First-principles data

Task: estimate the DFT (r2SCAN) result for monoclinic lutetium gallium oxide (LuGaO3) (C2/m) (fixed InGaO3 cell).
Answer: theoretical direct band gap 3.666 eV

Task: estimate the HSE06@PBE result for Zn3S2Se (P3m1) (+1.2% biaxial strain in the (0001) plane).
Answer: theoretical direct band gap 2.538 eV